Simulation summary

HSE gives Ca 2p3/2 core electrons in calcium iridium oxide (Ca3IrO6) (R-3, no. 148) a binding energy below the valence band edge of 342.42 eV.
HSE predicts that Ca 2p3/2 core electrons in calcium dioxide (I4/mmm, no. 139) has a binding energy below the valence band edge of 344.06 eV.
r²SCAN gives Ge 3d core electrons in ordered GeTe0.75Se0.25 (R3m, no. 160) (reference: germanium, in space group 227) a binding energy below the valence band edge of 29.85 eV, a core-electron binding energy shift (ΔCEBE) of 0.49 eV, an initial-state CLS of 0.53 eV and a screening correction to the initial-state core-level shift of -0.05 eV.
r²SCAN gives Sc 2p core electrons in ordered Sc0.125Al0.875N (Cm, no. 8) (reference: scandium, in space group 194) a binding energy below the valence band edge of 397.18 eV, a core-electron binding energy shift (ΔCEBE) of -1.12 eV, an initial-state CLS of -3.48 eV and a screening correction to the initial-state core-level shift of 2.36 eV.
r²SCAN gives O 1s core electrons in lanthanum yttrium oxide (LaY7O12) (I2_12_12_1, no. 24) (reference: IrO2, in space group 136) a binding energy below the valence band edge of 527.54 eV, a core-electron binding energy shift (ΔCEBE) of -2.46 eV, an initial-state CLS of -4.08 eV and a screening correction to the initial-state core-level shift of 1.63 eV.
HSE predicts that the Si 2p3/2 core level of In2Si2O7 (C2/m) has a binding energy below the valence band edge of 98.30 eV.
r²SCAN gives As 3d core electrons in CuIn2AsTe2 (I-4m2, no. 119) (reference: arsenic, in space group 166) a binding energy below the valence band edge of 40.82 eV, a core-electron binding energy shift (ΔCEBE) of -0.88 eV, an initial-state CLS of -1.02 eV and a screening correction to the initial-state core-level shift of 0.14 eV.
r²SCAN predicts that the O 1s core level of Aurivillius-phase SrBi2Ta2O9 (Cmc21) (reference: IrO2, in space group 136) has a binding energy below the valence band edge of 527.88 eV, a core-electron binding energy shift (ΔCEBE) of -2.12 eV, an initial-state CLS of -3.33 eV and a screening correction to the initial-state core-level shift of 1.21 eV.
r²SCAN predicts that Ag 3d core electrons in silver magnesium aluminum selenide (AgMg2AlSe4) (I-42m, no. 121) (reference: silver, in space group 225) has a binding energy below the valence band edge of 367.07 eV, a core-electron binding energy shift (ΔCEBE) of -1.23 eV, an initial-state CLS of -2.37 eV and a screening correction to the initial-state core-level shift of 1.13 eV.
HSE predicts that Mg 2p3/2 core electrons in MgSiAsP (Cc, no. 9) has a binding energy below the valence band edge of 49.12 eV.
r²SCAN+U predicts that Cr 2p3/2 core electrons in MgCrV(PO4)2F2 (P-1, no. 2) has a binding energy below the valence band edge of 577.65 eV.
r²SCAN gives O 1s core electrons in Ga2GeO5 (Pnnm, no. 58) (reference: IrO2, in space group 136) a binding energy below the valence band edge of 528.88 eV, a core-electron binding energy shift (ΔCEBE) of -1.12 eV, an initial-state CLS of -3.21 eV and a screening correction to the initial-state core-level shift of 2.09 eV.
r²SCAN predicts that O 1s core electrons in magnesium nickel oxide (Mg3NiO4) (Pm-3m, no. 221) (reference: IrO2, in space group 136) has a binding energy below the valence band edge of 528.96 eV, a core-electron binding energy shift (ΔCEBE) of -1.04 eV, an initial-state CLS of -3.07 eV and a screening correction to the initial-state core-level shift of 2.03 eV.
HSE gives the O 1s core level of LaTiNbO6 (C2) a binding energy below the valence band edge of 526.13 eV.
HSE gives B 1s core electrons in CaYO(BO3) (Pnma, no. 62) a binding energy below the valence band edge of 188.17 eV.
HSE gives O 1s core electrons in cubic barium titanium oxide a binding energy below the valence band edge of 526.12 eV.
r²SCAN gives the O 1s core level of SrBi2O6 (P-31m) (reference: IrO2, in space group 136) a binding energy below the valence band edge of 527.53 eV, a core-electron binding energy shift (ΔCEBE) of -2.47 eV, an initial-state CLS of -3.50 eV and a screening correction to the initial-state core-level shift of 1.03 eV.
HSE predicts that Zn 2p3/2 core electrons in ordered Mg0.5Zn0.5O (Pmc2_1, no. 26) has a binding energy below the valence band edge of 1016.12 eV.
r²SCAN predicts that Fe 2p core electrons in orthorhombic iron disilicide (reference: LaFePO, in space group 129) has a binding energy below the valence band edge of 707.08 eV, a core-electron binding energy shift (ΔCEBE) of 0.28 eV, an initial-state CLS of -0.07 eV and a screening correction to the initial-state core-level shift of 0.34 eV.
r²SCAN gives In 3d core electrons in bixbyite indium sesquioxide (Ia-3, no. 206) (reference: indium, in space group 139) a binding energy below the valence band edge of 442.39 eV, a core-electron binding energy shift (ΔCEBE) of -1.51 eV, an initial-state CLS of -3.19 eV and a screening correction to the initial-state core-level shift of 1.68 eV.
HSE predicts that Cs 3d5/2 core electrons in caesium hypophosphite (Pnma, no. 62) has a binding energy below the valence band edge of 717.90 eV.
HSE gives N 1s core electrons in β-trisilicon tetranitride (P6_3/m, no. 176) a binding energy below the valence band edge of 395.35 eV.
r²SCAN predicts that the O 1s core level of ilmenite NiTiO3 (R-3) (reference: IrO2, in space group 136) has a binding energy below the valence band edge of 528.61 eV, a core-electron binding energy shift (ΔCEBE) of -1.39 eV, an initial-state CLS of -2.48 eV and a screening correction to the initial-state core-level shift of 1.09 eV.
r²SCAN predicts that Zr 3d core electrons in Cs2Zr(IO3)6 (R-3, no. 148) (reference: zirconium, in space group 194) has a binding energy below the valence band edge of 180.14 eV, a core-electron binding energy shift (ΔCEBE) of 1.34 eV, an initial-state CLS of -0.85 eV and a screening correction to the initial-state core-level shift of 2.19 eV.